{"compound": "a-InGaZnO4 (low density, 5.24 g/cc)", "system": "O atom (neighbours Ga at 1.84 Å (which has 4 O), In at 2.11 Å (5 O), In at 2.12 Å (4 O); 2.98 Å from the defect) at an O vacancy (charge +2; the missing O was bonded to 2 In and 2 Zn; nearest metals Zn at 2.3 Å, In at 2.5 Å, Zn at 3.1 Å, Ga at 3.3 Å and In at 3.3 Å)", "method": "r²SCAN", "remark": "such values missed their lab check; a learned potential made the glass", "¹⁷O C_Q [MHz]": 5.80, "quadrupolar asymmetry parameter ηQ": 0.31}
{"compound": "O_i defect in amorphous Ga-Zn oxide, cation ratio Ga:Zn = 1:5", "system": "at a site where it rests at charge 0 as a peroxide ion, with O bonded to Zn at 1.99 Å, Zn at 2.02 Å, and O bonded to Zn at 2.05 Å, Zn at 2.12 Å, Fermi level at the conduction band minimum, against ½O2", "method": "HSE", "remark": "a learned potential made the glass; not checked against measurements, and a related check on crystals missed; a single hole may be bound too weakly; one site in one model", "formation energy in charge state -1 [eV]": -0.56}
{"compound": "gas-phase dissociative electron attachment e⁻ + i-C3F7 → CF3CF + CF3⁻", "system": "parent molecule: heptafluoroisopropyl radical", "method": "B2GP-PLYP-D3(BJ)//ωB97X-D3(BJ)", "remark": "not checked against measurements", "thermodynamic threshold (T = 0 K) [eV]": 2.09}
{"compound": "non-crystalline Si3N4 with 4.3 surface NH2 and 4.3 surface NH per square nanometer", "system": "reaction BuSH → SBu* + H* (by S-H scission, opening one of the surface's Si-N bonds; BuSH = butanethiol), 1.16 nm² cell, gas at 10 Pa", "method": "transition-state theory on ωB97M-V//r2SCAN+rVV10", "remark": "r2SCAN+rVV10 missed its lab check on sticking probabilities; its edge-sharing tetrahedra may be unusually reactive; one patch of a glass that a learned potential made; the product can fall back, so it assumes a further step that takes 1 s; the slab has a lower form; with estimated vibrations", "log10(r_net / s⁻¹) per site at 150 °C, competing reactions neglected": -6.8, "log10(r_net / s⁻¹) per site at 250 °C, competing reactions neglected": -8.3, "log10(r_net / s⁻¹) per site at 350 °C, competing reactions neglected": -9.2, "log10(r_net / s⁻¹) per site at 450 °C, competing reactions neglected": -9.9}
{"compound": "•Si≡O_3 centre near the Si(001)/SiO2 interface (model 3)", "system": "3.6 Å into the amorphous SiO2 from interface 2", "method": "TASK", "remark": "one site in one model; the same calculation in HSE06 missed its lab check", "effective correlation energy U_eff at charge state 0 [eV]": 2.09}
{"compound": "polar orthorhombic ZrO2 (space group 29) with cation-site Gd at 6.25% and compensating O vacancies on 1.56% of the O sublattice", "system": "(111) film at +1% biaxial strain, one quasi-random Zr30Gd2O63 cell, uniform polarization reversal with oxygen crossing the cation planes, through Pbcm", "method": "HSE06 on r2SCAN+rVV10 geometries", "remark": "4f levels left out", "calculated E_gap (at the transition state) [eV]": 4.62}
{"compound": "bare Ru(0001) slab", "system": "reaction Hf(OtBu)4 → C16H35HfO4* + H* (by C-H scission; Hf(OtBu)4 = tetrakis(tert-butoxo)hafnium) at a full inhibitor layer of trimethoxy(propyl)silane (bound by Si(nPr)(OMe)3 → SiC6H15O3* + ½ H2; 1.9 per nm²), less one molecule per cell,, 1.57 nm² cell, gas at 10 Pa", "method": "transition-state theory on rev-vdW-DF2//r2SCAN+rVV10", "remark": "not checked against measurements; with estimated vibrations", "Arrhenius activation energy Ea with the adsorbed state as initial state, T = 250 °C [eV]": 0.49, "base-10 logarithm of the unimolecular rate constant from the adsorbed state in s⁻¹ at 250 °C": 6.6, "log10 of the backward rate constant (s⁻¹) at 250 °C": 4.4, "log10 of the fraction of impinging molecules that react at 250 °C": -5.6}
{"compound": "reaction ring-C6* → chain-C6* on Al/Ir-terminated IrAl(110)", "system": "chain-C6: a chain of bare carbon atoms, ring-C6: a ring of bare carbon atoms", "method": "harmonic transition-state theory on rev-vdW-DF2", "remark": "this method missed its lab check on barriers", "base-10 logarithm of the forward reaction rate constant in s⁻¹ at 200 °C": 6.8, "base-10 logarithm of the forward reaction rate constant in s⁻¹ at 300 °C": 8.0, "base-10 logarithm of the forward reaction rate constant in s⁻¹ at 400 °C": 8.8, "log10 kb(300 °C) in s⁻¹, backward reaction": -1.2}
{"compound": "the gas-phase reaction Li(OtBu) → Li + OtBu", "method": "a collision-limit estimate on PBE0-D3(BJ)", "remark": "not checked against measurements", "upper bound on log10(k∞/s⁻¹) at 200 °C": -22.5, "upper bound on log10(k∞/s⁻¹) at 300 °C": -15.6, "upper bound on log10(k∞/s⁻¹) at 400 °C": -10.8}
{"compound": "rutile SnO2", "space_group": "P42/mnm", "system": "Ga on Sn's site, charge 0, spin 1/2, about C2v symmetry, nucleus: Sn with 6 O at 2.05 to 2.09 Å, 4.75 Å from the atom with the most spin", "method": "PBEsol on HSE06 geometries", "spin-up minus spin-down electron count in the atom's Voronoi cell [electrons]": -0.001}
{"compound": "free pair of neutral lanthanum and osmium atoms", "system": "lowest electronic state found", "method": "scalar-relativistic r2SCAN", "ΔE from the lowest to the next-lowest electronic configuration found at R = 0.9 Å [eV]": 0.24, "ΔE from the lowest to the next-lowest electronic configuration found at R = 2 Å [eV]": 0.30}
{"compound": "Si-C bond scission in Si(OH)3-CH3 (low-k SiCOH cluster model) by aqueous OH⁻ in the presence of N(CH3)4⁺", "system": "3 further explicit waters, etchant at 1 mol/L, its parts already together, associative path", "method": "PBE0-D3(BJ)/SMD//B3LYP-D4", "remark": "this method missed its lab check", "G_rel of the reactant complex (RC) at 25 °C, with the infinitely separated reactants set to zero [kJ mol⁻¹]": -10.3, "Gibbs free energy of the first transition state (Si-O bond formation) relative to the separated reactants at 25 °C [kJ mol⁻¹]": 52.7, "ΔG(INT) vs. separated reactants (adduct, 25 °C) [kJ mol⁻¹]": 33.0, "Gibbs energy at 25 °C of the second transition state, where the Si–C bond is cleaved and hydrogen is transferred, referenced to infinitely separated reactants [kJ mol⁻¹]": 120.8, "Gibbs free energy of the product complex relative to the separated reactants at 25 °C [kJ mol⁻¹]": -94.2}